Simulation summary

We ran r²SCAN on C on the Si sublattice at the Σ3 (111)[1-10] symmetric tilt GB of CaF2-type NiSi2 (on the most open Si site of the GB, 1 solute/0.88 nm²) (remark: not checked against measurements) and found that its segregation energy from its most stable form, off the lattice sites beside an empty Si site, in bulk NiSi2 (negative if bound) is -0.05 eV.